Simulation summary

Formula; Symmetry; Method; Remark; Wavenumber of the lowest-lying optical phonon at the Brillouin zone centre (negative if imaginary) [1/cm]
Hg2ZnS3; Cmc21; DFT (PBEsol); -; 28.62
CoPt₄; I4/m; PET-OMat-S (machine-learned potential); -; 91.38
Rh₇In₃; C2/m; PET-OMat-S (machine-learned potential); -; 61.24
Cs₃TaO₄; I4̄2m; MACE-MPA-0 (machine-learned potential); -; 30.63
Sr₂RuGa₃; P6₃/mmc; PET-OMAD-S (machine-learned potential); -; 72.76
Al₂Si₂O₇; C2/m; rigid-ion Morse (force field); doubtful: it relaxed to a cell whose proportions differ from the given one's by over 8%; -116.0
strontium pyrotantalate; C2/m; DFT (PBEsol); -; 73.31
Ti₂WCo₃Ge₃; Amm2; MACE-MPA-0 (machine-learned potential); -; 77.46